First-principles data

Formula; Symmetry; Method; Remark; Volume per atom [Å3/atom]
orthorhombic MgRuAl; No. 47; HSE06; doubtful; 18.2